DFT results

[LDA] VNi3 (space group Fmmm): DOS within ~0.4 eV of E_F = 0.791 states/eV per atom
[optB88-vdW] Sr3Ag2Sn2P4 (space group No. 164): DOS within ~0.4 eV of E_F = 0.294 states/eV per atom
[r²SCAN] VIr2Rh (space group P4/mmm): DOS within ~0.4 eV of E_F = 0.598 states/eV per atom, highest Gamma-point phonon wavenumber of the calculated cell = 261.4 1/cm, VIr3–VRh3 mixing energy (Pm-3m endmembers as reference) = -7.552 meV/atom
[r²SCAN] YZnNiGe2 (space group No. 22): DOS within ~0.4 eV of E_F = 0.232 states/eV per atom